Simulation summary

formula & case & method & remark & result \\
\hline
CH$_{3}$CH(CH$_{3}$)OH* → CH$_{3}$C(CH$_{3}$)OH* + H* on Mo(110) precovered with 10.7 O/nm² & 1.12 nm² cell & harmonic transition-state theory on rev-vdW-DF2 & this method missed its lab check on clean surfaces' barriers; the layer has a lower arrangement that the search missed; any barrier to entering the layer is left out; may be too fast, as any rise to the separated fragments isn't counted & log₁₀ of the reaction probability per gas-surface collision at 300 °C, without blocking by the layer -4.7 \\
the reaction H2O* → OH* + H* on Si-terminated Mo3Si(110) precovered with 17.7 O per nm² & 1.35 nm² cell & harmonic transition-state theory on optB88-vdW//rev-vdW-DF2 & the same calculation in rev-vdW-DF2 missed its lab check on clean surfaces' barriers; the layer has a lower arrangement that the search missed; the barrier may be far too high, as the path may not begin at the reactant's lowest pose; the surface itself rearranges; counts from the reactant's rearranged layer; the top may be too high, as its layer is in a higher form than the reactant's; may include a further rebuilding of the surface; only an estimate, as no saddle converged; may be too fast, as any rise to the separated fragments isn't counted & log₁₀ of the reaction probability per gas-surface collision at 300 °C, without blocking by the layer -11.1 \\
reaction Pt(CH3)3(Cp)* → Pt(cyclo[CCHCHCHCH])(CH3)3* + H* on Si-terminated PtSi(011) (axes b < a < c) precovered with 15.8 Si per nm² & 1.58 nm² cell & harmonic transition-state theory on RPBE//rev-vdW-DF2 & the search may have missed a lower arrangement of the layer; the barrier may be far too high, as the top wasn't joined to the reactant; no saddle, as the path falls straight to the products; may be too fast, as any rise to the separated fragments isn't counted & log10 of the reaction probability per gas-surface collision at 300 °C -15.4 \\
cleavage of Si$_{2}$H$_{6}$* into SiH$_{3}$SiH$_{2}$* and H* on the (111) face of rhodium predosed with 2.5 Me-amd per square nanometre & 1.57 nm² cell, Me-amd: N,N'-dimethylacetamidinate & harmonic transition-state theory on optB88-vdW//rev-vdW-DF2 & the same calculation in rev-vdW-DF2 missed its lab check on clean surfaces' barriers; the saddle has no imaginary mode on a rigid slab; the saddle is mainly another motion than the bond's breaking; further bonds break past the saddle & log₁₀ of the reaction probability per gas-surface collision at 300 °C, without blocking by the layer -2.2 \\
elementary step Si$_{2}$H$_{6}$* → SiH$_{3}$SiH$_{2}$* + H* on the Co/Si-terminated CoSi(100) surface precovered by 3.2 Me-amd nm⁻² & 1.56 nm² cell, Me-amd: N,N'-dimethylacetamidinate & harmonic transition-state theory on optB88-vdW//rev-vdW-DF2 & the same calculation in rev-vdW-DF2 missed its lab check on clean surfaces' barriers; the layer has a lower arrangement that the search missed & log₁₀ of the reaction probability per gas-surface collision at 300 °C, without blocking by the layer 0.0 \\
Ir(CH$_{2}$CHCH$_{2}$)$_{3}$(ads) → Ir(CH$_{2}$CHCH$_{2}$)$_{2}$(CH$_{2}$CCH$_{2}$)(ads) + H(ads) on Ir(111) at a CO precoverage of 5.6 nm⁻² & 1.61 nm² cell & harmonic transition-state theory on RPBE//rev-vdW-DF2 & the barrier may be too low, as DFT didn't follow the whole path; any barrier to entering the layer is left out; may be too fast, as any rise to the separated fragments isn't counted & log₁₀ of the reaction probability per gas-surface collision at 300 °C, without blocking by the layer -18.5 \\
dissociation of adsorbed SiHCl$_{3}$ into adsorbed SiCl$_{3}$ and H on the Br-covered, Si-terminated TaSi$_{2}$(10$\bar{1}$2) surface (7.9 Br nm⁻²) & 1.53 nm² cell & harmonic transition-state theory on rev-vdW-DF2 & this method missed its lab check on clean surfaces' barriers; the layer has a lower arrangement that the search missed; the barrier may be too high, as the path starts above the reactants' lowest state; the surface itself rearranges; the layer rearranges into a higher form than its reference, and a lower one may exist; may include a further rebuilding of the surface; may be too fast, as any rise to the separated fragments isn't counted & log₁₀ of the reaction probability per gas-surface collision at 300 °C, without blocking by the layer -19.3 \\
reaction Ru(dmpd)2* → Ru(CH3C(CH2)CHC(CH2)CH2)(dmpd)* + H* on Ru(10-15) precovered with 11.8 H per nm² & 1.69 nm² cell, dmpd: 2,4-dimethylpentadienyl & harmonic transition-state theory on rev-vdW-DF2 & this method missed its lab check on clean surfaces' barriers; may be too fast, as any rise to the separated fragments isn't counted & log₁₀ of the reaction probability per gas-surface collision at 300 °C, without blocking by the layer 0.0 \\
SiH$_{3}$CH$_{3}$* → SiH$_{2}$CH$_{3}$* + H* on CoSi$_{2}$(111), Si-terminated, 1.8 PF$_{3}$ nm⁻² precoverage & 1.12 nm² cell & harmonic transition-state theory on optB88-vdW//rev-vdW-DF2 & the same calculation in rev-vdW-DF2 missed its lab check on clean surfaces' barriers; any barrier to entering the layer is left out & log₁₀ of the reaction probability per gas-surface collision at 300 °C, without blocking by the layer -4.3 \\
reaction Si$_{2}$Cl$_{6}$* → 2 SiCl$_{3}$* on Si-terminated NbSi$_{2}$(10$\bar{1}$2) precovered with 7.8 Cl per nm² & 1.53 nm² cell & harmonic transition-state theory on optB88-vdW//rev-vdW-DF2 & the same calculation in rev-vdW-DF2 missed its lab check on clean surfaces' barriers; the surface itself rearranges; counts from the reactant's rearranged layer; the top may be too high, as its layer is in a higher form than the reactant's; only an estimate, as no saddle converged; may be too fast, as any rise to the separated fragments isn't counted & log₁₀ of the reaction probability per gas-surface collision at 300 °C, without blocking by the layer -33.5 \\
reaction SiH4* → SiH3* + H* on Si-terminated MnP-type RhSi(011) (axes b < a < c) precovered with 4.4 PF3 per nm² & 1.58 nm² cell & harmonic transition-state theory on optB88-vdW//rev-vdW-DF2 & the same calculation in rev-vdW-DF2 missed its lab check on clean surfaces' barriers; any barrier to entering the layer is left out; no saddle was found on the path & log₁₀ of the reaction probability per gas-surface collision at 300 °C, without blocking by the layer -0.6 \\
the reaction Mo((CH3)3CN)2(N(CH3)2)2* → Mo((CH3)3CN)2(CH3NCH2)(N(CH3)2)* + H* on Si-terminated tetragonal MoSi2(112) precovered with 1.8 (CH3)3CN per nm² & 1.65 nm² cell & harmonic transition-state theory on rev-vdW-DF2 & this method missed its lab check on clean surfaces' barriers; the barrier may be far too high, as the path may not begin at the reactant's lowest pose; the surface itself rearranges; only an estimate, as no saddle converged; may be too fast, as any rise to the separated fragments isn't counted & log₁₀ of the reaction probability per gas-surface collision at 300 °C, without blocking by the layer -6.3 \\
reaction Si$_{3}$H$_{8}$* → SiH$_{3}$SiH$_{2}$* + SiH$_{3}$* on Si-terminated C54-TiSi$_{2}$(111) precovered with 3.7 N(CH$_{3}$)$_{2}$ per nm² & 1.36 nm² cell & harmonic transition-state theory on rev-vdW-DF2 & this method missed its lab check on clean surfaces' barriers; the layer rearranges into a higher form than its reference, and a lower one may exist; a lower path, on which other bonds change too, may exist; any barrier to entering the layer is left out & log₁₀ of the reaction probability per gas-surface collision at 300 °C, without blocking by the layer -14.6 \\
surface reaction Al(N(CH$_{3}$)$_{2}$)3* -> Al(N(CH$_{3}$)$_{2}$)2* + N(CH$_{3}$)$_{2}$* on RuAl(100) with Al termination, precovered with 11.2 F per nm² & 1.61 nm² cell & harmonic transition-state theory on optB88-vdW//rev-vdW-DF2 & the same calculation in rev-vdW-DF2 missed its lab check on clean surfaces' barriers; the barrier may be too high, as the path starts above the reactants' lowest state; the layer rearranges into a higher form than its reference, and a lower one may exist; the search may have missed a lower arrangement of the layer; any barrier to entering the layer is left out; may be too fast, as any rise to the separated fragments isn't counted & log₁₀ of the reaction probability per gas-surface collision at 300 °C, without blocking by the layer 0.0 \\
the reaction SiH3OCH(CH3)2* → SiH2OCH(CH3)2* + H* on Si/Ti-terminated Ti5Si3(0001) & - & harmonic transition-state theory on RPBE//rev-vdW-DF2 & the saddle has no imaginary mode on a rigid slab; the program warned about an electronic state; the barrier may be too low, as DFT didn't follow the whole path; it probably has a faster way to split; the saddle is mainly another motion than the bond's breaking & log10 of the reaction probability per gas-surface collision at 300 °C 0.0 \\
decomposition of SiHCl$_{3}$* to SiCl$_{3}$* + H* over silicon-terminated tetragonal WSi$_{2}$(112) with preadsorbed chlorine (8.0 atoms/nm²) & 1.24 nm² cell & harmonic transition-state theory on optB88-vdW//rev-vdW-DF2 & the same calculation in rev-vdW-DF2 missed its lab check on clean surfaces' barriers; the surface itself rearranges; counts from the reactant's rearranged layer; the top may be too high, as its layer is in a higher form than the reactant's; may include a further rebuilding of the surface; may be too fast, as any rise to the separated fragments isn't counted & log₁₀ of the reaction probability per gas-surface collision at 300 °C, without blocking by the layer -27.2 \\
Ni(PF$_{3}$)$_{4}$* dissociation to Ni(PF$_{3}$)$_{3}$* + PF$_{3}$* on NiSi$_{2}$(111)-Si & - & harmonic transition-state theory on rev-vdW-DF2 & this method missed its lab check on barriers; only an estimate, as no saddle converged & log10 of the reaction probability per gas-surface collision at 300 °C -11.5 \\
reaction Ni(iPr-amd)2* → Ni(iPr-amd)* + iPr-amd* on Al/Ni-terminated NiAl(110) precovered with 8.5 H per nm² & 1.64 nm² cell, iPr-amd: N,N'-diisopropylacetamidinate & harmonic transition-state theory on optB88-vdW//rev-vdW-DF2 & the same calculation in rev-vdW-DF2 missed its lab check on clean surfaces' barriers; the barrier may be far too high, as the path may not begin at the reactant's lowest pose; the surface itself rearranges; any barrier to entering the layer is left out; DFT didn't follow the whole path; may be too fast, as any rise to the separated fragments isn't counted & log₁₀ of the reaction probability per gas-surface collision at 300 °C, without blocking by the layer 0.0 \\
the reaction Cu(hfac)2* → Cu(CF3C(O)CC(CF3)O)(hfac)* + H* on Al-terminated θ-CuAl2(001) precovered with 1.6 CH3CH(CH2)CH3 per nm² & 1.83 nm² cell, hfac: hexafluoroacetylacetonate & harmonic transition-state theory on rev-vdW-DF2 & this method missed its lab check on clean surfaces' barriers; the layer has a lower arrangement that the search missed; the surface itself rearranges; the layer rearranges into a lower form than its reference; may be too fast, as any rise to the separated fragments isn't counted & log₁₀ of the reaction probability per gas-surface collision at 300 °C, without blocking by the layer 0.0 \\
the reaction AlI3* → AlI2* + I* on Al/Ir-terminated IrAl(110) precovered with 7.8 Cl per nm² & 1.02 nm² cell & harmonic transition-state theory on r2SCAN+rVV10//rev-vdW-DF2 & the same calculation in rev-vdW-DF2 missed its lab check on clean surfaces' barriers; the barrier may be too high, as the path starts above the reactants' lowest state; any barrier to entering the layer is left out; the saddle is mainly another motion than the bond's breaking; may be too fast, as any rise to the separated fragments isn't counted & log₁₀ of the reaction probability per gas-surface collision at 300 °C, without blocking by the layer -1.2 \\
the reaction SiH3N(CH3)2* → SiH2N(CH3)2* + H* on Ni/Si-terminated NiSi(111) precovered with 7.8 Ni per nm² & 1.16 nm² cell & harmonic transition-state theory on rev-vdW-DF2 & this method missed its lab check on clean surfaces' barriers; may be too fast, as any rise to the separated fragments isn't counted & log10 of the reaction probability per gas-surface collision at 300 °C 0.0 \\
Co(CO)$_{4}$* ⟶ Co(CO)$_{3}$* + CO* on Al/Co-terminated CoAl(110) with a prior CO areal density of 4.4 per nm² & 0.91 nm² cell & harmonic transition-state theory on rev-vdW-DF2 & this method missed its lab check on clean surfaces' barriers; no saddle, as the path falls straight to the products; may be too fast, as any rise to the separated fragments isn't counted & log₁₀ of the reaction probability per gas-surface collision at 300 °C, without blocking by the layer 0.0 \\
IrF$_{6}$* → IrF$_{5}$* + F* step on IrSi(011) with Si termination, axes b < a < c, and 7.6 I per nm² preadsorbed & 1.57 nm² cell & harmonic transition-state theory on optB88-vdW//rev-vdW-DF2 & the same calculation in rev-vdW-DF2 missed its lab check on clean surfaces' barriers; the layer rearranges into a higher form than its reference, and a lower one may exist; any barrier to entering the layer is left out; may be too fast, as any rise to the separated fragments isn't counted & log₁₀ of the reaction probability per gas-surface collision at 300 °C, without blocking by the layer 0.0 \\